La2SiAs in Cmcm, No. 63
functional: r²SCAN
E_form: -1.3 eV/atom